tetragonal silver gallium disulfide, -1.6% biaxial strain in the (110) plane by HSE06 -> ε<sub>zz</sub> (z normal to the (110) plane) 1.467 %
monoclinic CH<sub>3</sub>F (P2<sub>1</sub>/c), at 4 GPa by TASK (remark: doubtful: the cells may differ in a second way, such as a distortion that only some of them made, so their differences needn't come from the stated change) -> harmonic average of the effective mass of holes over crystal directions 2.247 m₀
monoclinic Ti2I5Br (Cm) by r2SCAN+rVV10 -> enthalpy of formation -1.32 eV atom⁻¹
monoclinic ScMnTiSi<sub>2</sub> (C2/m) by PBEsol -> mean density of states in a window of roughly ±0.2 eV centred on E<sub>F</sub> 0.822 states/eV per atom
trigonal CoIn<sub>4</sub>Cu<sub>5</sub> (P3m1), on the lattice of CoAg4Cu5 by LDA (remark: doubtful) -> spin polarization around the Fermi energy -35.39 %
L12 PtNi<sub>3</sub>, -1.5% uniaxial strain along [110] by MEAM (force field) -> cell volume per atom 11.9 Å³ per atom
tetragonal Sc<sub>4</sub>IrCu<sub>3</sub> (I4/mmm), I4/mmm order with 50% unlike pairs by HSE06 -> mean density of states in a window of roughly ±0.4 eV centred on E<sub>F</sub> 0.534 states/eV per atom
hexagonal ZnPbSn<sub>4</sub>N<sub>2</sub> (P-6m2) by rev-vdW-DF2 -> mean density of states in a window of roughly ±0.2 eV centred on E<sub>F</sub> 0.320 states/eV per atom
MgInN (P4/nmm) by LDA -> enthalpy of formation -0.57 eV atom⁻¹
cubic Ni<sub>3</sub>Ge (Fm-3m) by WC -> mean density of states in a window of roughly ±0.2 eV centred on E<sub>F</sub> 0.692 states/eV per atom, mean Fermi speed 4.454 10⁵ m/s
rhombohedral Ba<sub>3</sub>W<sub>2</sub>O<sub>9</sub> (R-3m) by AM05 -> calculated min. direct gap 2.777 eV
monoclinic Hg<sub>2</sub>SO<sub>4</sub> (dimercury sulfate) (P2/c) by HSEsol -> calculated VBM–CBM gap 3.01 eV
rhombohedral MoCo<sub>3</sub>Si<sub>4</sub> (R3) by PBEsol -> cell volume per atom 11.7 Å³ per atom
AgAu (R-3m) by EAM (force field) -> cell volume per atom 16.8 Å³ per atom
tetragonal Y<sub>3</sub>Co<sub>2</sub>Zn (P4/mmm) by LDA+U -> net magnetization 0.03 μB per atom
tetragonal NpSi<sub>3</sub> (P4/mmm), +2.4% biaxial strain in the (001) plane, other dimensions held by PBEsol -> net magnetization 0.00 μB per atom